Rb6Sn5I6F10 in C2/m by r²SCAN+rVV10 -> E_form -2.15 eV per atom
tetragonal SnAu3Sr2Ge4 in P-4m2 by r2SCAN meta-GGA -> volume per atom 22.5 Å³/atom